DFT results

formula & space group & case & method & remark & result & measured \\
\hline
O$_4$SiZr & R-3m & at 2 gigapascals & DFT (PBE) & - & lattice parameter a 5.494 Å; c-axis lattice parameter 30.86 Å; D$_{calc}$ 2.264 g/cm3; average nearest-neighbor distance 1.746 Å; minimum distance from Zr to its nearest neighbors 1.901 Å; distance from zirconium to the furthest atom in its first coordination sphere 1.993 Å & O4SiZr (zircon, I41/amd) at ambient pressure: density 4.6 g/cm³ (pycnometry) \\
SiGeO4 & I-4m2 & - & HSE06 hybrid DFT & - & calculated bandgap 5.02 eV & - \\
Ag$_5$O$_6$Pb$_2$ & P-31m & biaxial ε$_∥$ = -0.5%, (11-20) plane & DFT (PBE) & - & lattice strain perpendicular to the (11-20) planes 0.633 % & - \\
Al2AsP & P3m1 & +3% biaxial strain in the (10-10) plane, other dimensions held & GFN1-xTB (tight binding) & - & lowest Γ-point phonon frequency excluding acoustic modes (imaginary reported as negative) 73.64 cm-1 & - \\
AgW$_3$ & Pm-3m & - & PET-OMAD-S (machine-learned potential) & - & E$_f$ 0.56 eV atom⁻¹ & - \\
MoO$_8$Ta$_3$ & Immm & at 20 gigapascals & r2SCAN meta-GGA & doubtful & volume per atom 11.0 A^3/atom & - \\
CoFe$_2$Ni$_2$ & R-3m & biaxial ε$_∥$ = +0.75%, (0001) plane & DFT (PBEsol) & - & lattice parameter a 2.480 Å; c-axis lattice parameter 30.50 Å; D$_{calc}$ 8.830 g/cm3; average nearest-neighbor distance 2.466 Å; minimum distance from Fe to its nearest neighbors 2.476 Å; distance from iron to the furthest atom in its first coordination sphere 2.563 Å & - \\
HfNbSe$_2$Te$_2$ & P2/m & - & DFT (PBE) & doubtful: it includes the strain energy of another functional's geometry & E$_f$ -0.80 eV atom⁻¹ & - \\
SiSn & P-6m2 & - & GFN1-xTB (tight binding) & - & Hill shear modulus 23.43 GPa; isotropic Young's modulus in the Voigt–Reuss–Hill (VRH) scheme 63.19 GPa; stiffness matrix element C11 104.0 GPa; stiffness matrix element C12 53.21 GPa; stiffness matrix element C13 50.21 GPa; stiffness matrix element C33 109.8 GPa & - \\
Br$_8$Cs$_4$FeLi & P4/mmm & biaxial ε$_∥$ = +4.5%, (001) plane & DFT (PBEsol) & - & maximum site-projected spin moment 2.568 μB; E$_{strain}$ 6.427 meV atom⁻¹; average in-plane normal stress (+ tensile, − compressive) 0.562 GPa & - \\
LiBiO3 & P21/c & - & HSE06 hybrid DFT & - & calculated bandgap 1.93 eV & LiBiO3 (Pccn): optical gap 1.63 eV (diffuse reflectance) \\
InNaO & P4/mmm & +1.5% biaxial strain in the (001) plane & DFT (PBE) & - & DOS within ~0.2 eV of E$_F$ 0.220 states/eV per atom; ⟨v$_F$⟩ 5.176 10⁵ m/s; E$_{strain}$ 1.348 meV atom⁻¹; average in-plane normal stress (+ tensile, − compressive) 1.053 GPa & - \\